DFT results

When a Ga-for-In substitution (site 2 of 2) in rhombohedral ordered In$_{0.4}$Al$_{0.6}$N (space group R3m, #160) (sublattice concentration 1/6) is calculated with PBEsol, the computed largest energy gap near the Fermi level is 1.173 eV and the computed energy gap between occupied and unoccupied states is 1.173 eV.
When monoclinic ordered Sc$_{0.5}$Ga$_{0.5}$N (010) (space group Cm, #8) (d$_{slab}$ = 6.7 Å) is calculated with SG4, the VBM depth below vacuum is 4.1 eV.
When a film, in (010) orientation, of LuYO$_4$ (thickness: approx. 7 Å, indexing: ordered cell, substitution: La for outermost Lu) is calculated with PBEsol, the VBM depth below vacuum is 3.9 eV.
When tetragonal ScMo$_2$Al$_4$ (101) (space group I4/mmm, #139) (d$_{slab}$ = 4.1 Å) is calculated with SG4 (remark: doubtful: it includes the strain energy of another functional's geometry), the surface energy σ is 1.9 J m-2.
We ran PBEsol on hexagonal SrCuGe (11-20) (space group P-6m2, #187) (d$_{slab}$ = 12.5 Å) and found that its work function Φ is 3.6 eV.
We ran HSE06 on a Si-for-Ga substitution (next to 2 As and 2 P) in monoclinic Ga$_3$Al$_4$PAs$_6$ (space group Cm, #8) (sublattice concentration 1/6) (remark: doubtful: it includes the strain energy of another functional's geometry) and found that its substitutional energy is 1.8 eV.
We ran PBEsol on tetragonal NdCuAl$_3$ (100) (space group I4mm, #107) (d$_{slab}$ = 4.2 Å) and found that its magnetization M is 0.7 μB per atom.
We ran PBEsol on a neutral vacancy on the Cr sublattice in tetragonal V$_4$CrFe$_3$ (space group P4/mmm, #123) (periodic cell with 32 atoms) (remark: doubtful) and found that its total spin magnetic moment of the cell is 5.319 μ_B.
We ran PBEsol on orthorhombic YTaIr$_2$Sb$_2$ (010) (space group Pmn2$_1$, #31) (d$_{slab}$ = 9.0 Å) and found that its work function Φ is 3.5 eV.
We ran BEEF-vdW on a Sb-for-Ga substitution in MAX-phase Ta$_2$GaC (sublattice concentration 1/8) and found that its N(E) within ~0.4 eV of E$_F$ is 0.393 states/eV per atom.
When hexagonal Ni$_6$In$_2$SnSb (space group P-6m2, #187) is calculated with HSE06, the N(E) within ~0.4 eV of E$_F$ is 0.407 states/eV per atom.
We ran SevenNet-0 (machine-learned potential) on tetragonal Ba$_2$SrMg (110) (space group P4/mmm, #123) (d$_{slab}$ = 12.2 Å) and found that its surface energy σ is 0.1 J m-2.
When trigonal InSnBi (11-20) (space group P3m1, #156) (d$_{slab}$ = 3.4 Å) is calculated with HSE12s (remark: doubtful), the N(E) within ~0.2 eV of E$_F$ is 0.442 states/eV per atom.
When monoclinic SrCaYAgSe$_4$ (space group P2/m, #10) is calculated with vdW-DF, the harmonic mean of the directional hole effective masses is 0.613 m₀.
When a K-for-Sr substitution in tetragonal Sr$_2$CoPdN (space group P4/mmm, #123) (sublattice concentration 1/12) is calculated with PBEsol, the substitutional energy is 1.9 eV.
We ran r2SCAN on a neutral Li vacancy (site 1 of 2) in Li3IrO4 (space group P-1) (32-atom cell) (remark: doubtful: the moment doesn't fit the electron count, so bands are partly filled on this k-mesh) and found that its total spin magnetic moment of the cell is 0.691 μ_B and its maximum atom-resolved spin moment is 0.848 μ_B.
When tetragonal Ir$_8$Ni (100) (space group I4/mmm, #139) (d$_{slab}$ = 8.1 Å) is calculated with PBEsol, the work function Φ is 5.0 eV.
When a Sn-for-Ti substitution (3-fold site) in rhombohedral Ti$_8$C$_5$ (space group R-3m, #166) (sublattice concentration 1/16) is calculated with PET-OMat-S (machine-learned potential), the substitutional energy is 2.1 eV.
Measurements on Mn (I-43m) find a work function of 4.08 eV (photoelectric). When the (010) surface of Mn (space group Cmcm) (13.7 Å film) is calculated with r2SCAN, the work function Φ is 4.7 eV.
When orthorhombic AuCu$_2$Zn (space group Pmmm, #47) is calculated with r2SCAN, the lattice parameter along the a axis is 2.784 Å, the b-axis length is 3.487 Å, the c-axis lattice parameter is 5.578 Å, the density is 11.94 g/cm³, the average nearest-neighbor distance ⟨d$_{NN}$⟩ is 2.595 Å and the shortest interatomic distance d$_{min}$ is 2.556 Å.
We ran HISS on a Sc-for-Ca substitution (site 1 of 3) in breyite (CaSiO$_3$) (space group P-1, #2) (sublattice concentration 1/6) and found that its computed largest energy gap near the Fermi level is 5.940 eV, its computed energy gap between occupied and unoccupied states is 1.675 eV, its total spin magnetic moment of the cell is 1 μ_B and its maximum atom-resolved spin moment is 0.694 μ_B.
When a Cl-for-Se substitution in a sheet of VSe$_2$ (sublattice concentration 1/24) is calculated with r2SCAN, the computed largest energy gap near the Fermi level is 0.532 eV and the computed energy gap between occupied and unoccupied states is 0.000 eV.
When the (110) surface of Ti3Cu (space group P4/mmm) (8.1 Å film) is calculated with LDA, the work function Φ is 3.9 eV.
We ran EAM (force field) on tetragonal Co$_4$PtNi$_4$ (110) (space group I4/mmm, #139) (d$_{slab}$ = 10.6 Å) and found that its surface energy σ is 2.1 J m-2.
We ran rMS-RPBEl on monoclinic Ba$_3$Sr$_3$BiSb$_2$Cl$_3$ (space group Cm, #8) (remark: doubtful) and found that its electron effective mass is 0.45 m₀.
We ran r2SCAN+SOC on monoclinic BaScAuSe$_3$ (010) (space group P2$_1$/m, #11) (d$_{slab}$ = 4.1 Å) (remark: doubtful: it includes the strain energy of another functional's geometry) and found that its surface energy σ is 0.4 J m-2.
When Ca2ScCuO6 (space group Fm-3m) is calculated with LDA+U, the N(E) within ~0.4 eV of E$_F$ is 0.429 states/eV per atom.
When a (110) film of Sn (about 8 Å thick, with Ge for the outermost Sn) is calculated with PBEsol (remark: doubtful), the N(E) within ~0.2 eV of E$_F$ is 0.491 states/eV per atom.
When monoclinic KBiSSe (space group Cm, #8) is calculated with PBEsol, the formation energy is -0.8 eV/atom.
We ran PBEsol on monoclinic Ba$_8$Au$_2$P (100) (space group C2/m, #12) (d$_{slab}$ = 13.2 Å) and found that its surface energy σ is 0.3 J m-2.
We ran r2SCAN on orthorhombic MgMnZn$_6$ (010) (space group Amm2, #38) (d$_{slab}$ = 4.1 Å) and found that its N(E) within ~0.2 eV of E$_F$ is 0.407 states/eV per atom and its maximum atom-resolved spin moment is 3.808 μ_B.
When a neutral vacancy on the Co sublattice in tetragonal FeCoSn$_4$ (space group I422, #97) (relative to the pure elements, supercell of 24 atoms) is calculated with BEEF-vdW (remark: doubtful: it includes the strain energy of another functional's geometry), the formation energy E$_f$ is 0.4 eV.